DFT results

Sr4AgInTe2O12 [P-1]
functional: r2SCAN
K0: 126 GPa

ScAg3Sb2S6(10-14) [#146]
functional: r2SCAN+rVV10
γ_surf: 0.49 J m-2

In2Ti2O [#164]
functional: r2SCAN+rVV10
cell volume per atom: 16.3 Å3/atom

AcNiC2 [P4/nmm], (111) surface, no spin
functional: r2SCAN
γ_surf: 0.49 J m-2

Al4MnMgTe8 [#81]
functional: r2SCAN
theoretical bandgap: 1.78 eV

CaRb2H2F2 [#139]
functional: HSE06
theoretical smallest direct gap: 5.15 eV

HfAlLaBaO6 [#146], Ag_{i}
functional: the study of a defect (r2SCAN, against HSE06's band edges)
E_form (mid-gap Fermi level, growth conditions favoring the defect): 5.87 eV
mid-gap formation enthalpy ΔHf of the Ag interstitial (Δμ_Ag = 0 relative to the element): 5.87 eV

Al2AuPtPdHf3Sb [#156]
functional: r2SCAN
formation energy: -0.82 eV per atom